Computed values

formula, space group, theory, remark, volume [Å³/atom]
Ca5Ge3H, "I4/mcm, no. 140", PBE, -, 24.3
MnGa2Si, "Fm-3m, no. 225", PBE, not the ground state, 16.4